Relaxed structures from a DFT study of interstitial O at the coincidence interface of Al-terminated θ-CuAl2(001) with Ta-terminated WC-type TaN(0001)

They can include metastable forms and reference structures, such as a clean host or a free molecule. Learned potentials proposed many of the starting structures, and made any amorphous part.

A slab (Al62Cu31N45OTa60), relaxed in r2SCAN with the first 48 atoms held:
199
Lattice="6.0007 6.0007 0 -12.0015 6.0007 0 0 0 35.52" pbc="T T F"
N 1.68 2.054 13.746
N -9.531 5.256 13.701
N -1.928 5.659 13.749
N 5.671 6.046 13.747
N -4.745 6.469 13.737
N -7.523 7.259 13.728
N -5.535 9.249 13.729
N -1.137 2.862 13.8
N -3.934 3.651 13.75
N 3.668 4.057 13.757
N -6.737 4.447 13.77
N 0.883 4.844 13.791
N 2.879 6.842 13.792
N 0.071 7.654 13.776
N -2.721 8.462 13.771
Ta -2.366 4.076 15.233
Ta -5.137 4.861 15.187
Ta -7.973 5.676 15.172
Ta -0.339 6.023 15.22
Ta -10.721 6.429 15.155
Ta -3.154 6.846 15.186
Ta 1.687 8.048 15.224
Ta -8.712 8.436 15.191
Ta -3.969 9.682 15.174
Ta -6.727 10.421 15.196
Ta -1.525 1.22 15.271
Ta 0.488 3.234 15.269
Ta 2.478 5.23 15.32
Ta -5.948 7.657 15.251
Ta -1.124 8.832 15.311
Cu -6.841 4.748 17.242
Cu -3.059 8.53 17.239
Cu -9.945 7.494 17.337
Cu -5.804 11.642 17.342
Cu -2.603 2.602 17.419
Cu -0.912 4.29 17.423
Al -4.739 3.614 17.632
Al -9.335 5.018 17.601
Al -1.927 6.425 17.613
Al -4.758 6.456 17.589
Al 0.818 6.852 17.598
Al -8.035 9.699 17.561
Al -7.471 7.071 17.698
Al -5.394 9.16 17.7
Al -0.283 1.967 17.804
Al 1.44 4.119 17.8
Al 3.557 6.237 17.795
Al -1.16 8.836 18.72
Ta -1.534 1.257 6.513
Ta 0.467 3.257 6.513
Ta -2.331 4.054 6.514
Ta -5.13 4.853 6.507
Ta 2.467 5.257 6.514
Ta -7.932 5.655 6.5
Ta -0.33 6.055 6.515
Ta -10.735 6.457 6.503
Ta -3.13 6.854 6.507
Ta -5.932 7.655 6.5
Ta 1.669 8.055 6.515
Ta -8.734 8.458 6.504
Ta -1.129 8.854 6.508
Ta -3.931 9.655 6.5
Ta -6.734 10.458 6.504
N 1.665 2.059 7.98
N -1.133 2.856 7.989
N -3.932 3.654 7.987
N 3.665 4.058 7.981
N -6.732 4.454 7.979
N 0.868 4.856 7.99
N -9.534 5.257 7.973
N -1.931 5.655 7.987
N 5.665 6.058 7.98
N -4.732 6.455 7.978
N 2.868 6.856 7.99
N -7.534 7.257 7.973
N 0.069 7.655 7.988
N -2.731 8.455 7.979
N -5.534 9.258 7.973
Ta -1.528 1.251 9.416
Ta 0.472 3.252 9.415
Ta -2.326 4.049 9.414
Ta -5.126 4.849 9.405
Ta 2.473 5.251 9.417
Ta -7.927 5.65 9.396
Ta -0.326 6.05 9.416
Ta -10.729 6.452 9.398
Ta -3.125 6.85 9.405
Ta -5.927 7.65 9.397
Ta 1.674 8.05 9.416
Ta -8.729 8.452 9.401
Ta -1.125 8.849 9.409
Ta -3.927 9.65 9.396
Ta -6.729 10.452 9.401
N -9.531 5.253 10.846
N 1.668 2.058 10.859
N -1.13 2.853 10.878
N -3.93 3.651 10.87
N 3.667 4.057 10.863
N -6.73 4.449 10.861
N 0.871 4.853 10.88
N -1.928 5.653 10.87
N 5.666 6.056 10.86
N -4.731 6.454 10.858
N 2.871 6.853 10.88
N -7.53 7.255 10.851
N 0.07 7.653 10.875
N -2.726 8.453 10.861
N -5.532 9.254 10.851
Ta -1.529 1.252 12.337
Ta 0.471 3.251 12.336
Ta -2.327 4.05 12.325
Ta -5.129 4.849 12.311
Ta 2.473 5.251 12.34
Ta -7.926 5.649 12.295
Ta -0.324 6.051 12.329
Ta -10.731 6.453 12.293
Ta -3.126 6.852 12.31
Ta -5.928 7.652 12.303
Ta 1.673 8.048 12.329
Ta -8.728 8.453 12.304
Ta -1.126 8.85 12.333
Ta -3.925 9.65 12.295
Ta -6.73 10.452 12.305
Cu -3.765 1.967 19.345
Cu -9.167 8.409 19.327
Cu -6.732 10.858 19.317
Cu -6.303 5.282 19.423
Cu -0.307 5.444 19.375
Cu -3.561 8.016 19.452
Al -2.283 3.952 19.845
Al -10.628 6.313 19.884
Al -1.501 1.165 20.385
Al 0.526 3.192 20.41
Al -8.673 4.338 20.596
Al -4.218 5.945 20.641
Al -7.408 7.212 20.642
Al -5.477 9.164 20.641
Al -5.503 3.146 20.698
Al 3.382 4.309 20.695
Al -1.454 7.203 20.745
Al 1.55 6.14 20.757
Cu -3.441 2.218 21.729
Cu -9.538 8.096 21.657
Cu -6.432 11.243 21.661
Cu -6.489 5.181 21.769
Cu -0.509 5.154 21.766
Cu -3.502 8.175 21.83
Al -4.367 4.257 22.833
Al -7.496 9.18 22.84
Al 0.425 1.253 22.869
Al 1.539 4.204 22.933
Al -8.602 6.074 22.906
Al 3.489 6.202 22.923
Al -5.572 7.261 22.935
Al -1.46 9.122 22.917
Al -1.452 3.188 22.955
Al -2.506 6.138 22.978
Al 0.481 7.233 23.026
Al -4.505 10.188 23.063
Cu -6.344 5.143 24.128
Cu -9.537 8.165 24.059
Cu -6.521 11.263 24.113
Cu -3.547 2.297 24.18
Cu -0.406 5.24 24.252
Cu -3.549 8.174 24.28
Cu -6.074 8.957 24.863
Al -8.469 4.308 25.118
Al -1.443 1.247 25.276
Al 0.537 3.086 25.32
Al 3.565 4.175 25.326
Al -10.498 6.148 25.325
Al -7.637 7.039 25.259
Al 1.716 6.164 25.358
Cu -1.921 3.776 25.482
Al -4.275 4.48 25.52
Al -0.157 8.523 25.529
Al -2.258 6.543 25.585
Al -4.954 7.047 26.023
Cu -4.309 9.451 26.446
Cu -6.522 5.117 26.514
Cu -9.439 8.162 26.526
Cu -3.523 2.289 26.674
Cu -6.331 11.034 26.664
Al -0.391 5.191 26.859
Al -6.973 8.761 27.401
Al 1.914 4.195 27.585
Al 3.728 6.178 27.608
Al 0.667 1.104 27.794
Al -1.269 2.828 27.77
Al -2.17 9.89 27.79
Al -2.933 5.057 27.893
Al -8.547 6.478 27.953
Al -5.285 3.6 28.092
Al 1.202 6.853 28.117
Al -1.352 7.385 28.08
Al -5.711 6.273 28.573
Al -4.643 10.669 28.629
O -7.157 7.44 28.686
Al -3.874 8.089 28.677

A slab (Al62Cu31N45OTa60), relaxed in r2SCAN with the first 48 atoms held:
199
Lattice="6.0007 6.0007 0 -12.0015 6.0007 0 0 0 35.52" pbc="T T F"
N 1.68 2.054 13.746
N -9.531 5.256 13.701
N -1.928 5.659 13.749
N 5.671 6.046 13.747
N -4.745 6.469 13.737
N -7.523 7.259 13.728
N -5.535 9.249 13.729
N -1.137 2.862 13.8
N -3.934 3.651 13.75
N 3.668 4.057 13.757
N -6.737 4.447 13.77
N 0.883 4.844 13.791
N 2.879 6.842 13.792
N 0.071 7.654 13.776
N -2.721 8.462 13.771
Ta -2.366 4.076 15.233
Ta -5.137 4.861 15.187
Ta -7.973 5.676 15.172
Ta -0.339 6.023 15.22
Ta -10.721 6.429 15.155
Ta -3.154 6.846 15.186
Ta 1.687 8.048 15.224
Ta -8.712 8.436 15.191
Ta -3.969 9.682 15.174
Ta -6.727 10.421 15.196
Ta -1.525 1.22 15.271
Ta 0.488 3.234 15.269
Ta 2.478 5.23 15.32
Ta -5.948 7.657 15.251
Ta -1.124 8.832 15.311
Cu -6.841 4.748 17.242
Cu -3.059 8.53 17.239
Cu -9.945 7.494 17.337
Cu -5.804 11.642 17.342
Cu -2.603 2.602 17.419
Cu -0.912 4.29 17.423
Al -4.739 3.614 17.632
Al -9.335 5.018 17.601
Al -1.927 6.425 17.613
Al -4.758 6.456 17.589
Al 0.818 6.852 17.598
Al -8.035 9.699 17.561
Al -7.471 7.071 17.698
Al -5.394 9.16 17.7
Al -0.283 1.967 17.804
Al 1.44 4.119 17.8
Al 3.557 6.237 17.795
Al -1.16 8.836 18.72
Ta -1.534 1.257 6.514
Ta 0.467 3.257 6.513
Ta -2.331 4.054 6.514
Ta -5.13 4.853 6.507
Ta 2.467 5.257 6.514
Ta -7.932 5.655 6.5
Ta -0.331 6.055 6.515
Ta -10.735 6.458 6.503
Ta -3.13 6.854 6.507
Ta -5.932 7.655 6.5
Ta 1.669 8.055 6.515
Ta -8.734 8.458 6.504
Ta -1.129 8.854 6.508
Ta -3.931 9.655 6.5
Ta -6.734 10.458 6.504
N 1.665 2.059 7.98
N -1.133 2.856 7.989
N -3.932 3.654 7.987
N 3.665 4.059 7.981
N -6.732 4.454 7.979
N 0.868 4.856 7.99
N -9.534 5.257 7.973
N -1.931 5.655 7.987
N 5.665 6.059 7.98
N -4.732 6.455 7.978
N 2.867 6.856 7.99
N -7.534 7.258 7.973
N 0.069 7.655 7.988
N -2.731 8.455 7.979
N -5.534 9.258 7.973
Ta -1.528 1.251 9.416
Ta 0.472 3.252 9.416
Ta -2.326 4.05 9.415
Ta -5.126 4.849 9.405
Ta 2.473 5.251 9.417
Ta -7.927 5.65 9.396
Ta -0.326 6.05 9.416
Ta -10.729 6.452 9.399
Ta -3.126 6.85 9.405
Ta -5.927 7.65 9.397
Ta 1.674 8.05 9.416
Ta -8.729 8.452 9.401
Ta -1.125 8.849 9.409
Ta -3.926 9.65 9.396
Ta -6.729 10.452 9.401
N -9.531 5.253 10.846
N 1.668 2.058 10.859
N -1.13 2.853 10.879
N -3.93 3.651 10.87
N 3.667 4.057 10.863
N -6.73 4.449 10.861
N 0.871 4.853 10.88
N -1.928 5.653 10.87
N 5.666 6.056 10.86
N -4.731 6.454 10.858
N 2.871 6.853 10.88
N -7.53 7.255 10.851
N 0.07 7.653 10.875
N -2.726 8.454 10.861
N -5.532 9.254 10.851
Ta -1.529 1.252 12.337
Ta 0.471 3.251 12.336
Ta -2.327 4.05 12.325
Ta -5.129 4.849 12.311
Ta 2.473 5.251 12.34
Ta -7.926 5.649 12.295
Ta -0.324 6.051 12.329
Ta -10.731 6.453 12.293
Ta -3.126 6.853 12.311
Ta -5.928 7.652 12.303
Ta 1.673 8.048 12.33
Ta -8.728 8.453 12.305
Ta -1.126 8.85 12.333
Ta -3.925 9.65 12.295
Ta -6.73 10.452 12.306
Cu -3.783 1.977 19.35
Cu -9.14 8.404 19.314
Cu -6.728 10.829 19.306
Cu -0.335 5.459 19.375
Cu -6.317 5.265 19.452
Cu -3.552 8.013 19.464
Al -2.302 3.96 19.845
Al -10.631 6.31 19.878
Al -1.514 1.156 20.366
Al 0.515 3.192 20.395
Al -8.671 4.35 20.618
Al -5.529 3.155 20.733
Al 3.389 4.298 20.701
Al -4.251 5.97 20.693
Al 1.528 6.136 20.746
Al -7.376 7.216 20.659
Al -5.462 9.151 20.657
Al -1.468 7.221 20.772
Cu -9.517 8.095 21.623
Cu -6.428 11.229 21.629
Cu -3.467 2.218 21.722
Cu -6.491 5.198 21.837
Cu -0.548 5.153 21.773
Cu -3.498 8.191 21.86
Al 0.415 1.27 22.726
Al -1.476 3.168 22.938
Al 1.524 4.207 22.883
Al -4.412 4.255 22.897
Al -8.566 6.1 22.945
Al 3.466 6.169 22.88
Al -7.419 9.152 22.881
Al -2.546 6.142 23.012
Al 0.428 7.207 23.025
Al -1.482 9.165 22.97
Al -5.524 7.255 23.052
Al -4.502 10.185 23.072
Cu -9.499 8.178 24.018
Cu -3.552 2.259 24.122
Cu -6.537 11.245 24.054
Cu -6.386 5.15 24.249
Cu -0.496 5.191 24.28
Cu -3.502 8.201 24.321
Al 0.503 3.031 25.098
Al -10.583 6.235 25.08
Cu -5.856 9.095 25.116
Al 3.538 4.139 25.215
Al -1.568 1.123 25.253
Al -8.573 4.416 25.256
Al 1.62 6.065 25.315
Al -7.588 7.201 25.29
Al -0.16 8.591 25.402
Cu -1.881 3.578 25.553
Al -4.2 4.452 25.615
Al -2.265 6.492 25.626
Al -4.985 6.973 26.099
Cu -3.669 2.133 26.528
Cu -6.498 5.114 26.623
Cu -9.602 8.088 26.576
Cu -3.399 8.704 26.748
Cu -6.45 11.223 26.652
Al -0.469 4.999 26.992
Al 0.131 1.729 27.425
Al -10.02 5.4 27.496
Al 3.586 3.811 27.849
Al -5.658 9.134 27.818
Al 3.778 6.461 27.876
Al -1.33 7.633 27.887
Al -7.793 6.982 28.03
Al -2.072 3.152 28.143
Al -5.214 3.388 28.059
Al 1.171 6.659 28.092
Al -3.045 5.575 28.206
Al -7.881 4.212 28.598
O -7.234 8.649 28.604
Al -5.587 5.844 28.981
Al -3.624 8.05 29.216

A slab (Al62Cu31N45Ta60), relaxed in r2SCAN with the first 48 atoms held:
198
Lattice="6.0007 6.0007 0 -12.0015 6.0007 0 0 0 35.52" pbc="T T F"
N 1.68 2.054 13.746
N -9.531 5.256 13.701
N -1.928 5.659 13.749
N 5.671 6.046 13.747
N -4.745 6.469 13.737
N -7.523 7.259 13.728
N -5.535 9.249 13.729
N -1.137 2.862 13.8
N -3.934 3.651 13.75
N 3.668 4.057 13.757
N -6.737 4.447 13.77
N 0.883 4.844 13.791
N 2.879 6.842 13.792
N 0.071 7.654 13.776
N -2.721 8.462 13.771
Ta -2.366 4.076 15.233
Ta -5.137 4.861 15.187
Ta -7.973 5.676 15.172
Ta -0.339 6.023 15.22
Ta -10.721 6.429 15.155
Ta -3.154 6.846 15.186
Ta 1.687 8.048 15.224
Ta -8.712 8.436 15.191
Ta -3.969 9.682 15.174
Ta -6.727 10.421 15.196
Ta -1.525 1.22 15.271
Ta 0.488 3.234 15.269
Ta 2.478 5.23 15.32
Ta -5.948 7.657 15.251
Ta -1.124 8.832 15.311
Cu -6.841 4.748 17.242
Cu -3.059 8.53 17.239
Cu -9.945 7.494 17.337
Cu -5.804 11.642 17.342
Cu -2.603 2.602 17.419
Cu -0.912 4.29 17.423
Al -4.739 3.614 17.632
Al -9.335 5.018 17.601
Al -1.927 6.425 17.613
Al -4.758 6.456 17.589
Al 0.818 6.852 17.598
Al -8.035 9.699 17.561
Al -7.471 7.071 17.698
Al -5.394 9.16 17.7
Al -0.283 1.967 17.804
Al 1.44 4.119 17.8
Al 3.557 6.237 17.795
Al -1.16 8.836 18.72
Ta -1.534 1.257 6.513
Ta 0.467 3.257 6.513
Ta -2.331 4.055 6.514
Ta -5.13 4.853 6.507
Ta 2.467 5.257 6.514
Ta -7.932 5.655 6.5
Ta -0.331 6.055 6.515
Ta -10.735 6.458 6.503
Ta -3.13 6.854 6.507
Ta -5.932 7.655 6.5
Ta 1.669 8.055 6.515
Ta -8.735 8.458 6.504
Ta -1.13 8.854 6.508
Ta -3.931 9.655 6.5
Ta -6.734 10.458 6.504
N 1.665 2.059 7.98
N -1.133 2.856 7.989
N -3.932 3.654 7.987
N 3.665 4.059 7.981
N -6.732 4.454 7.979
N 0.867 4.857 7.99
N -9.534 5.257 7.973
N -1.931 5.655 7.987
N 5.665 6.059 7.98
N -4.732 6.455 7.978
N 2.867 6.857 7.99
N -7.534 7.258 7.973
N 0.069 7.655 7.988
N -2.731 8.455 7.979
N -5.534 9.258 7.973
Ta -1.528 1.251 9.416
Ta 0.472 3.252 9.415
Ta -2.326 4.05 9.414
Ta -5.126 4.849 9.405
Ta 2.473 5.252 9.417
Ta -7.927 5.65 9.396
Ta -0.326 6.05 9.416
Ta -10.729 6.452 9.398
Ta -3.126 6.85 9.405
Ta -5.927 7.651 9.397
Ta 1.674 8.05 9.416
Ta -8.729 8.453 9.401
Ta -1.125 8.849 9.409
Ta -3.927 9.65 9.396
Ta -6.729 10.452 9.401
N -9.531 5.253 10.846
N 1.667 2.058 10.859
N -1.13 2.853 10.879
N -3.93 3.651 10.87
N 3.667 4.057 10.863
N -6.73 4.449 10.861
N 0.871 4.853 10.88
N -1.928 5.653 10.87
N 5.666 6.056 10.86
N -4.731 6.454 10.858
N 2.87 6.853 10.88
N -7.53 7.255 10.851
N 0.07 7.653 10.875
N -2.726 8.454 10.862
N -5.532 9.254 10.851
Ta -1.529 1.252 12.337
Ta 0.471 3.252 12.336
Ta -2.327 4.05 12.325
Ta -5.129 4.849 12.311
Ta 2.473 5.251 12.339
Ta -7.926 5.649 12.294
Ta -0.324 6.051 12.329
Ta -10.731 6.453 12.293
Ta -3.126 6.853 12.311
Ta -5.928 7.652 12.303
Ta 1.672 8.048 12.33
Ta -8.729 8.454 12.305
Ta -1.126 8.85 12.333
Ta -3.925 9.65 12.295
Ta -6.73 10.452 12.305
Cu -9.14 8.399 19.321
Cu -6.72 10.815 19.303
Cu -3.778 1.96 19.351
Cu -0.288 5.439 19.374
Cu -3.525 7.921 19.428
Cu -6.29 5.23 19.453
Al -2.228 3.908 19.82
Al -10.61 6.297 19.892
Al -1.472 1.127 20.362
Al 0.555 3.172 20.406
Al -8.656 4.333 20.607
Al -7.372 7.192 20.648
Al -5.451 9.109 20.607
Al 3.412 4.282 20.713
Al -4.234 5.904 20.695
Al -5.508 3.138 20.754
Al 1.548 6.143 20.777
Al -1.439 7.186 20.763
Cu -6.398 11.189 21.629
Cu -3.386 2.267 21.694
Cu -9.473 8.094 21.652
Cu -0.539 5.125 21.777
Cu -6.488 5.182 21.84
Cu -3.485 8.161 21.783
Al 0.512 1.181 22.778
Al 3.514 6.157 22.849
Al 1.554 4.199 22.855
Al -7.406 9.129 22.905
Al -1.346 3.088 22.976
Al -4.471 4.245 23.008
Al -8.559 6.11 22.969
Al -2.565 6.126 23.013
Al -5.511 7.216 22.985
Al -1.463 9.146 22.969
Al -4.462 10.199 23.005
Al 0.465 7.215 23.052
Cu -3.438 2.241 24.088
Cu -9.489 8.165 24.066
Cu -6.471 11.203 24.068
Cu -3.505 8.181 24.179
Cu -6.491 5.22 24.28
Cu -0.552 5.176 24.275
Cu -5.771 8.992 24.98
Al -2.62 10.306 25.178
Al -1.616 0.885 25.308
Al 3.615 4.142 25.286
Al -10.544 6.229 25.272
Al 1.605 6.188 25.34
Al -1.551 7.268 25.323
Al -5.594 3.108 25.352
Al 0.932 3.444 25.357
Al -3.121 4.684 25.353
Al -7.589 7.233 25.377
Cu -1.358 3.18 25.65
Al -4.938 6.65 25.77
Cu -3.494 2.279 26.497
Cu -3.521 8.477 26.574
Cu -6.753 5.134 26.739
Cu -9.546 8.183 26.673
Cu -6.423 11.187 26.75
Al -0.577 5.242 26.873
Al 0.059 1.739 27.352
Al -9.812 4.942 27.542
Al -5.795 8.898 27.54
Al -1.247 8.719 27.616
Al -4.741 4.072 27.845
Al -2.913 6.241 27.766
Al 0.889 7.172 27.885
Al 3.718 3.864 27.986
Al 3.671 6.547 27.983
Al -2.062 3.452 28.126
Al -7.953 7.1 28.103
Al -5.435 6.51 28.835
Al -3.519 8.583 29.118
Al -7.537 4.785 29.254

A slab (Al62Cu31N45OTa60), relaxed in r2SCAN with the first 48 atoms held:
199
Lattice="6.0007 6.0007 0 -12.0015 6.0007 0 0 0 35.52" pbc="T T F"
N 1.68 2.054 13.746
N -9.531 5.256 13.701
N -1.928 5.659 13.749
N 5.671 6.046 13.747
N -4.745 6.469 13.737
N -7.523 7.259 13.728
N -5.535 9.249 13.729
N -1.137 2.862 13.8
N -3.934 3.651 13.75
N 3.668 4.057 13.757
N -6.737 4.447 13.77
N 0.883 4.844 13.791
N 2.879 6.842 13.792
N 0.071 7.654 13.776
N -2.721 8.462 13.771
Ta -2.366 4.076 15.233
Ta -5.137 4.861 15.187
Ta -7.973 5.676 15.172
Ta -0.339 6.023 15.22
Ta -10.721 6.429 15.155
Ta -3.154 6.846 15.186
Ta 1.687 8.048 15.224
Ta -8.712 8.436 15.191
Ta -3.969 9.682 15.174
Ta -6.727 10.421 15.196
Ta -1.525 1.22 15.271
Ta 0.488 3.234 15.269
Ta 2.478 5.23 15.32
Ta -5.948 7.657 15.251
Ta -1.124 8.832 15.311
Cu -6.841 4.748 17.242
Cu -3.059 8.53 17.239
Cu -9.945 7.494 17.337
Cu -5.804 11.642 17.342
Cu -2.603 2.602 17.419
Cu -0.912 4.29 17.423
Al -4.739 3.614 17.632
Al -9.335 5.018 17.601
Al -1.927 6.425 17.613
Al -4.758 6.456 17.589
Al 0.818 6.852 17.598
Al -8.035 9.699 17.561
Al -7.471 7.071 17.698
Al -5.394 9.16 17.7
Al -0.283 1.967 17.804
Al 1.44 4.119 17.8
Al 3.557 6.237 17.795
Al -1.16 8.836 18.72
Ta -1.534 1.257 6.513
Ta 0.467 3.257 6.513
Ta -2.331 4.054 6.514
Ta -5.13 4.853 6.507
Ta 2.467 5.257 6.514
Ta -7.932 5.655 6.5
Ta -0.33 6.055 6.515
Ta -10.735 6.457 6.503
Ta -3.13 6.854 6.507
Ta -5.932 7.655 6.5
Ta 1.67 8.055 6.515
Ta -8.734 8.458 6.504
Ta -1.129 8.854 6.508
Ta -3.931 9.655 6.5
Ta -6.734 10.458 6.504
N 1.665 2.059 7.98
N -1.133 2.856 7.989
N -3.932 3.654 7.987
N 3.666 4.058 7.981
N -6.732 4.454 7.979
N 0.868 4.856 7.99
N -9.534 5.257 7.973
N -1.931 5.655 7.987
N 5.665 6.059 7.98
N -4.732 6.455 7.978
N 2.868 6.856 7.99
N -7.534 7.257 7.973
N 0.069 7.655 7.988
N -2.731 8.455 7.979
N -5.534 9.258 7.973
Ta -1.528 1.251 9.416
Ta 0.472 3.252 9.415
Ta -2.326 4.049 9.414
Ta -5.126 4.849 9.405
Ta 2.473 5.251 9.417
Ta -7.927 5.65 9.396
Ta -0.326 6.05 9.416
Ta -10.729 6.452 9.398
Ta -3.125 6.85 9.405
Ta -5.927 7.651 9.397
Ta 1.674 8.05 9.416
Ta -8.729 8.452 9.401
Ta -1.125 8.849 9.409
Ta -3.927 9.65 9.396
Ta -6.729 10.452 9.401
N -9.531 5.253 10.846
N 1.668 2.058 10.859
N -1.13 2.853 10.879
N -3.93 3.651 10.87
N 3.667 4.057 10.863
N -6.73 4.449 10.861
N 0.871 4.853 10.88
N -1.928 5.653 10.87
N 5.666 6.056 10.86
N -4.731 6.454 10.858
N 2.871 6.853 10.88
N -7.53 7.255 10.851
N 0.07 7.653 10.875
N -2.726 8.454 10.861
N -5.531 9.254 10.851
Ta -1.529 1.252 12.337
Ta 0.471 3.251 12.336
Ta -2.327 4.05 12.325
Ta -5.129 4.849 12.31
Ta 2.473 5.251 12.34
Ta -7.926 5.649 12.295
Ta -0.324 6.051 12.329
Ta -10.73 6.453 12.293
Ta -3.126 6.852 12.31
Ta -5.928 7.652 12.303
Ta 1.673 8.048 12.329
Ta -8.728 8.453 12.305
Ta -1.126 8.85 12.333
Ta -3.925 9.65 12.295
Ta -6.73 10.452 12.305
Cu -3.781 1.969 19.349
Cu -9.136 8.405 19.313
Cu -6.732 10.839 19.302
Cu -6.325 5.257 19.448
Cu -0.322 5.452 19.373
Cu -3.547 8.006 19.466
Al -2.292 3.956 19.855
Al -10.622 6.307 19.876
Al -1.512 1.154 20.357
Al 0.525 3.188 20.4
Al -5.459 9.159 20.639
Al -2.686 10.326 20.626
Al -5.535 3.124 20.728
Al 3.379 4.314 20.683
Al -4.248 5.961 20.677
Al -7.378 7.209 20.658
Al 1.52 6.139 20.769
Al -1.477 7.204 20.781
Cu -9.505 8.097 21.619
Cu -6.424 11.24 21.62
Cu -3.449 2.215 21.715
Cu -0.557 5.131 21.762
Cu -6.514 5.167 21.82
Cu -3.514 8.152 21.872
Al 0.44 1.283 22.725
Al -4.402 4.245 22.84
Al -7.44 9.174 22.836
Al 1.536 4.209 22.899
Al -8.581 6.062 22.942
Al 3.475 6.178 22.892
Al -1.45 3.159 22.966
Al -5.567 7.229 23.014
Al -1.502 9.093 22.996
Al -2.549 6.118 23.059
Al 0.43 7.168 23.058
Al -4.507 10.156 23.07
Cu -9.468 8.183 24.017
Cu -6.525 11.293 24.019
Cu -3.502 2.249 24.088
Cu -6.408 5.063 24.201
Cu -0.481 5.144 24.289
Cu -3.582 8.165 24.369
Cu -6.006 8.999 24.939
Al -10.486 6.237 25.044
Al 0.519 3.009 25.114
Al 3.575 4.119 25.265
Al -7.583 7.054 25.283
Al -2.57 10.273 25.295
Al -1.616 1.089 25.429
Al 1.622 5.998 25.375
Al -4.188 4.528 25.465
Al -0.162 8.614 25.451
Cu -1.879 3.617 25.713
Al -2.12 6.557 25.655
Al -4.97 7.045 26.197
Cu -3.795 2.195 26.379
Cu -6.245 11.2 26.436
Cu -6.419 5.059 26.599
Cu -9.451 7.981 26.617
Cu -4.441 9.382 26.871
Al -0.276 4.825 27.198
Al 0.208 1.876 27.548
Al -7.075 9.152 27.582
Al -10.162 5.693 27.674
Al 2.224 4.082 27.782
Al -2.868 5.206 27.92
Al -1.036 7.321 28.004
Al -2.124 9.881 27.951
Al -5.119 3.362 28.113
Al 4.137 6.008 28.106
Al -7.747 6.661 28.058
Al 1.525 6.697 28.145
Al -2.25 2.677 28.254
Al -3.628 7.716 28.507
O 3.862 4.286 28.631
Al -5.426 5.839 28.912
